When the fragmentation of surface-bound Ta(cyclo[CCHCHCHCH]) into Ta and cyclo[CCHCHCHCH] adsorbates on aluminum-terminated Al3Ta(110) is calculated with r2SCAN+rVV10//rev-vdW-DF2 (remark: this method puts whole depositions too far uphill), the reaction energy (each species adsorbed separately) is 2.48 eV. We ran B2GP-PLYP-D3(BJ)//ωB97X-D3(BJ) on the gas-phase ion-pair formation e⁻ + Me2NNH2 → CH3NNH2⁺ + CH3⁻ + e⁻ (parent molecule: 1,1-dimethylhydrazine) (remark: not checked against measurements) and found that its thermochemical threshold energy at 0 K is 9.66 eV. We ran optB86b-vdW on bilayer InSe (parallel, AbbA BccB stacking) (at +1% biaxial strain, sites lettered from the bottom, anions in capitals) (remark: not checked against measurements) and found that its valence band maximum relative to the vacuum above is -5.775 eV and its conduction band minimum relative to the vacuum above is -4.902 eV. When gaseous CoCl2(C2H4) (name: dichloro(ethylene)cobalt) is calculated with ωB97M-V without VV10//ωB97X-D3(BJ), the dipole moment is 4.19 D. We ran r2SCAN ΔSCF on r2SCAN+rVV10 geometries on a surface Al atom (bonded to 6 Ru and 4 Al, and to Cl and Nb of the adsorbate; level with the adsorbate-free surface's top heavy atom) beside reacted NbCl5 (split into Cl3Nb (on Al and Ru) and 2 × Cl (on Al and Ru)) on bare RuAl (110) substrate (coverage 1.00 per nm²) (remark: its lab check passed, but had no case like this; other products may be lower) and found that its core-level Al 2p3/2 binding-energy shift (relative to the substrate's own line) is 0.83 eV, its initial-state part of the Al 2p3/2 shift (relative to the substrate's own line) is 0.89 eV and its final-state (screening) part of the Al 2p3/2 shift (relative to the substrate's own line) is -0.06 eV. When O interstitial in amorphous In-Ga-Zn-O (In:Ga:Zn = 3:1:1) (at a site where it rests at charge 0 as a peroxide ion, with O bonded to Zn at 1.96 Å, In at 2.22 Å, In at 2.26 Å, and O bonded to Ga at 2.03 Å, Zn at 2.05 Å, In at 2.59 Å) is calculated with r2SCAN (remark: a learned potential made the glass; not checked against measurements, and a related check on crystals missed; a single hole may be bound too weakly; one site in one model; a lower form of another sort isn't counted), the effective correlation energy U is -0.25 eV. When a Ni-on-Al substitution in InAl7N8 (Cm, no. 8) (an ordered alloy, on the 2a site with 4 N neighbours at a mean 1.91 Å) is calculated with r2SCAN with HSE06 band edges (remark: such peaks were too low in GaN; this method missed its lab check on levels), the emission peak if radiative (hole capture at charge -1) is 1.82 eV. When neodymium-doped tetragonal HfO2 (space group P42/nmc) with Nd on 6.25% of its cation sites and compensating vacancies on 1.56% of its O sites (clamped to the polar phase's (001) plane at -2% biaxial strain, in its own lowest orientation, one quasi-random Hf30Nd2O63 cell) is calculated with r2SCAN+rVV10 (remark: the tetragonal cell is distorted, and is tetragonal only on average), the mean Bader charge of Nd is 2.22 e, the mean Bader charge of Hf is 2.73 e and the mean Bader charge of O is -1.37 e. When the gas-phase reaction MoHF3 → MoF2 + HF is calculated with transition-state theory on PBE0-D3(BJ) (remark: not checked against measurements; the products need a change of spin), the log10 of the high-pressure rate constant in s⁻¹ (200 °C) is -16.2, the log10 of the high-pressure rate constant in s⁻¹ (300 °C) is -10.9 and the log10 of the high-pressure rate constant in s⁻¹ (400 °C) is -7.2. When the Si vacancy at the Si core of the basal 90° Shockley partial in SiC (P63mc) (4H polytype, Burgers vector 1/3⟨1-100⟩, line along ⟨11-20⟩, glide plane (0001), core structure: glide set, with the single-period reconstruction, one defect per 12.3 Å of line) is calculated with r2SCAN (remark: a neighbour fills the vacancy at the core or in the bulk), the distance of its best site from the core's centre (charge +1) is 1.8 Å. When a free-standing 0.18 nm thick (010) film of Ni2Si (Pnma, no. 62) (1 atomic layer, 300 K, current along [100]) is calculated with r2SCAN (remark: not checked against measurements; magnetic here, unlike the bulk, perhaps spuriously), the ballistic conductance per width (Fermi level shifted by -0.2 eV) is 3.13 G₀/nm, the ballistic conductance per width (Fermi level shifted by -0.1 eV) is 2.86 G₀/nm, the ballistic conductance per width (Fermi level shifted by +0.1 eV) is 2.80 G₀/nm and the ballistic conductance per width (Fermi level shifted by +0.2 eV) is 2.80 G₀/nm. We ran r2SCAN+rVV10 on the band of the bend of SiH bonded to Cl and two Si (the lower in wavenumber of 2 such; one mode per cell) at the reacting site before the step Cl* + H* → HCl(g) (with both atoms from the first of two neighbouring top atoms that aren't dimerised (SiH-Cl and GeH-H); each site atom also has an outer H) on (001) face of silicon (2×1 structure, rest of the surface covered with H) (2.4 nm² cell) and found that its harmonic wavenumber is 653 cm-1 and its harmonic wavenumber with D in place of H is 485 cm-1. When gaseous PbF3⁺ (singlet, cation of: lead trifluoride) is calculated with ωB97X-D3(BJ), the Hirshfeld charge on the Pb atom is 1.38 e and the Hirshfeld charge on each F atom is -0.12 e. We ran HSE06 on r2SCAN geometries on an O atom (bonded to 2 In, 1 Ga and 1 Zn at 1.88 to 2.31 Å) in amorphous In-Ga-Zn oxide (In:Ga:Zn = 3:1:2) (defect-free, quenched sample 3) (remark: such values missed their lab check; a learned potential made the glass) and found that its quadrupole coupling C_Q of ¹⁷O is 3.24 MHz. We ran RPBE on PBEsol geometries on Ir on Ru's site at the basal ⟨a⟩ edge dislocation in Ru (P63/mmc) (Burgers vector 1/3⟨11-20⟩, line along ⟨1-100⟩, glide plane (0001), one defect per 9.3 Å of line) (remark: the same calculation in r2SCAN missed its lab check in other metals) and found that its binding energy to the dislocation (positive if they attract) is 0.06 eV. We ran ωB97X-D3(BJ) on gaseous SiMe3Cl (name: chlorotrimethylsilane) and found that its zero-point energy is 3.081 eV. We ran ωB97M-V//ωB97X-D3(BJ) on gaseous Ni(O2CH)2⁺ (cation of: bis(formato)nickel) and found that its ground-state spin multiplicity is 2. When the gas-phase ion-pair formation e⁻ + NbOBr → NbO⁺ + Br⁻ + e⁻ is calculated with PBE0-D3(BJ)//ωB97X-D3(BJ) (remark: not checked against measurements), the thermochemical threshold energy at 0 K is 7.81 eV. When N(CH3)2* + N2H4* → HN(CH3)2* + NH2NH* on Mo(111) is calculated with harmonic transition-state theory on RPBE//rev-vdW-DF2, the log10 of the forward rate constant in s⁻¹ (200 °C, per site at unit coverages) is 11.9, the log10 of the forward rate constant in s⁻¹ (300 °C, per site at unit coverages) is 12.1, the log10 of the forward rate constant in s⁻¹ (400 °C, per site at unit coverages) is 12.2 and the log10 of the backward rate constant in s⁻¹ (300 °C, per site at unit coverages) is 5.0. When AsH3 on AlN(0001) with the top Al atoms 75% NH2- and 25% NH3-covered (coverage 1.00 per nm², intact) is calculated with r2SCAN+rVV10 (remark: the slab has an unscreened polarization field), the shortest nonbonded distance from adsorbate As to surface N is 3.31 Å and the largest change in As-H bond length on adsorption is 0.006 Å. We ran ωB97M-V//ωB97X-D3(BJ) on the gas-phase dissociative ionization e⁻ + GeMe3(O2CH) → GeMe3 + O2CH⁺ (rearranged) + 2 e⁻ (remark: not checked against measurements) and found that its thermochemical threshold energy at 0 K is 12.06 eV. When one H atom replacing O in a Mo(110)/m-HfO2(010)/Mo(110) heterostructure enriched in O by 5.6 atoms/nm² (1.8 Å from the electrode's outer plane at interface 1, at a site bonded to 2 Hf + 1 Mo, 9.4×10¹³ per cm²) is calculated with HSE06 (remark: one site in one model; not checked against measurements), the formation energy at the electrode's Fermi level (against H2 molecules and O2 molecules) is 3.88 eV. When the gas-phase dissociative ionization e⁻ + SiH2(CF3) → SiH(CF3)⁺ + H + 2 e⁻ is calculated with r2SCAN-D4//ωB97X-D3(BJ) (remark: not checked against measurements), the thermochemical threshold energy at 0 K is 12.35 eV. When the aqueous cleavage of the Si-O bond of Si(C3H7)(OH)2-OSiH3 (a cluster model of a low-k film or a silane's monolayer) by water (3 further explicit waters, in pure water, associative path) is calculated with ωB97M-V/SMD//B3LYP-D4 (remark: this method missed its lab check), the Gibbs energy of the reactant complex relative to the separated reactants (25 °C) is 13.6 kJ/mol, the Gibbs energy of the intermediate relative to the separated reactants (adduct, 25 °C) is 109.6 kJ/mol, the Gibbs energy of the second transition state relative to the separated reactants (Si-O breaks and 2 H transfers, 25 °C) is 114.6 kJ/mol and the Gibbs energy of the product complex relative to the separated reactants (25 °C) is 25.6 kJ/mol. When an O atom (in C6H19BHfN3O2; bonded to B and Hf; accepting an H bond from O) of the adsorbed product of the step B-O-H* + Hf(NMe2)4 → B-O-Hf(NMe2)3* + HNMe2 (earlier: BCl3 binds at O-H and loses Cl as HCl, then H2O replaces the grafted group's Cl with OH, releasing HCl (twice)) on OH-terminated α-cristobalite SiO2(101) bearing 4.9 single Si–OH groups per square nanometer (coverage 0.61 per nm²) is calculated with r2SCAN ΔSCF on r2SCAN+rVV10 geometries (remark: its lab check passed, but had no case like this; the product may have lower forms), the core-level O 1s binding energy (from the vacuum level of the adsorbate-free surface, calibrated to one measured line) is 536.83 eV, the core-level O 1s binding-energy shift (relative to the substrate's own line) is -1.15 eV, the initial-state part of the O 1s shift (relative to the substrate's own line) is -0.65 eV and the final-state (screening) part of the O 1s shift (relative to the substrate's own line) is -0.50 eV. When interstitial carbon in the asymmetric (2 -3 5)/(-1 0 -1) boundary with 104° misorientation in MnP-structured NiSi (site ranked 76 of 147 from the most stable by a learned potential, 0.79 solute atoms per nm²) is calculated with PBEsol (remark: not checked against measurements; may depend on the cell's size), the segregation energy from its most stable site in bulk NiSi (negative if bound) is -0.15 eV. When gaseous Si(OH)2 (name: dihydroxosilicon) is calculated with ωB97M-V without VV10//ωB97X-D3(BJ) (remark: not checked against measurements), the mean static electronic polarizability is 5.88 Å³. When an O atom (neighbours Zn at 1.93 Å (which has 4 O), Zn at 1.95 Å (4 O), In at 2.09 Å (4 O); 2.31 Å from the defect) at an O vacancy (charge +1; the missing O was bonded to 1 In, 1 Ga and 2 Zn; nearest metals Zn at 1.9 Å, Ga at 2.0 Å, In at 2.5 Å, Zn at 2.9 Å and Ga at 3.7 Å) in non-crystalline InGaZnO4 formed by cooling at 3 kelvin per picosecond is calculated with HSE06 on r2SCAN geometries (remark: a learned potential made the glass; this form is never the stable one in HSE06), the net s spin on the atom (in its PAW sphere) is 0.004 electrons and the net p spin on the atom (in its PAW sphere) is 0.052 electrons. When the reactant complex (RC) for the insertion reaction AlH(CH3)2 + SiCl2 → AlH(SiCl2CH3)(CH3) in the gas phase (singlet) is calculated with ωB97M-V//ωB97X-D3(BJ) (remark: not checked against measurements), the enthalpy at 298 K relative to the separated reactants is -123.1 kJ/mol. We ran PBEsol on r2SCAN geometries on interstitial Cu in amorphous W64B20N16 (relaxed from the largest voids, mean over sites) (remark: not checked against measurements; a learned potential made the glass) and found that its solution energy (against bulk Cu) is 0.80 eV. When the etch step *Rh + *F → RhF(g) (the Rh is an adatom, and takes F from the terrace) on Rh(111) with a terrace F density of 1.0 per nm² (0.99 nm² cell) is calculated with rev-vdW-DF2//r2SCAN+rVV10 (remark: not checked against measurements; its electronic state is in doubt; r2SCAN+rVV10's magnetism here may be an artefact; the open-shell product is less sure; the saddle may be that of another motion), the overall barrier (largest rise from any state to a later one, desorption included) is 3.97 eV. We ran CCSD(T)//ωB97X-D3(BJ) on electron-impact ion-pair formation from gas-phase GeFCl2 giving GeFCl⁺ and Cl⁻ (remark: not checked against measurements) and found that its thermochemical threshold energy at 0 K is 8.99 eV.